Calculated properties

Q: What does r²SCAN+rVV10 give for the reaction Si-N + HBr → Si-Br + H-N of one molecule with one Si-N bond in non-crystalline Si₄O₅N₂ (product of attack on Si with 4 N ligands, at one bond of length 1.62 Å selected for a low TS, leaving N attached to 2 Si at 142° relative to the bond) (remark: a learned potential made the glass; the attacked bond doesn't fully break)?
A: The distance of the departing nitrogen atom from the attacked silicon atom is 1.81 angstrom, the Si–Br_mol distance at the attacked Si is 2.28 angstrom, the r(Br_mol···H_transferred) is 3.91 angstrom and the d(N_leaving–H_transferred) is 1.02 angstrom.